First-principles data

r2SCAN+rVV10 predicts that a single Ru adatom on the Cu(111) surface alloy with 25 at.% Mo in the outermost layer (remark: not checked against measurements; the adatom is metastable, as it's lower once it enters or rearranges the surface; it may sink or react before it hops; the added element's arrangement is assumed) has an E_exch, barrier for swapping with a top-layer atom of 0.648 eV.